Computed values

r2SCAN+rVV10 run on C7H7BO3 in C2/c finished: per-atom electron population of the occupied O(2p) states = 4.8, occupied O 2p band centre relative to the VBM = -3.64 eV
r²SCAN run on MnNiRh4Ga2 in P4/mmm finished: per-atom electron population of the occupied Ga(4s) states = 1.2, occupied Ga 4s band centre relative to EF = -7.38 eV, per-atom electron population of the occupied Ga(4p) states = 2.3, occupied Ga 4p band centre relative to EF = -3.99 eV
r2SCAN+rVV10 run on C6H14Cl4N2Pd in P-1 finished: per-atom electron population of the occupied N(2p) states = 2.7, occupied N 2p band centre relative to the VBM = -7.31 eV, per-atom electron population of the occupied H(1s) states = 0.6, occupied H 1s band centre relative to the VBM = -6.04 eV, per-atom electron population of the occupied Pd(4d) states = 8.8, occupied Pd 4d band centre relative to the VBM = -1.65 eV
r²SCAN run on LaThNi2 in P2_1/m finished: per-atom electron population of the occupied La(5d) states = 2.3, occupied La 5d band centre relative to EF = -1.92 eV, per-atom electron population of the occupied La(4f) states = 0.2, occupied La 4f band centre relative to EF = -1.51 eV, per-atom electron population of the occupied Th(6d) states = 3.1, occupied Th 6d band centre relative to EF = -2.39 eV
r2SCAN+rVV10 run on C11H9N5O6 in P-1 finished: per-atom electron population of the occupied C(2p) states = 2.5, occupied C 2p band centre relative to the VBM = -5.21 eV, per-atom electron population of the occupied H(1s) states = 0.6, occupied H 1s band centre relative to the VBM = -6.43 eV, per-atom electron population of the occupied O(2p) states = 4.5, occupied O 2p band centre relative to the VBM = -3.37 eV
r²SCAN run on Cs2Sn(PO4)2 in P-3 finished: per-atom electron population of the occupied Cs(5p) states = 5.9, occupied Cs 5p band centre relative to the VBM = -6.18 eV, per-atom electron population of the occupied Sn(5s) states = 0.6, occupied Sn 5s band centre relative to the VBM = -8.19 eV, per-atom electron population of the occupied Sn(5p) states = 0.9, occupied Sn 5p band centre relative to the VBM = -5.66 eV
r²SCAN run on Pt4CuGa in C2/m finished: per-atom electron population of the occupied Pt(5d) states = 9.0, occupied Pt 5d band centre relative to EF = -3.30 eV, per-atom electron population of the occupied Cu(3d) states = 9.7, occupied Cu 3d band centre relative to EF = -2.55 eV, per-atom electron population of the occupied Ga(4s) states = 1.1, occupied Ga 4s band centre relative to EF = -8.08 eV
r²SCAN run on LiAgPb2F6 in R-3 finished: per-atom electron population of the occupied F(2p) states = 5.7, occupied F 2p band centre relative to the VBM = -3.34 eV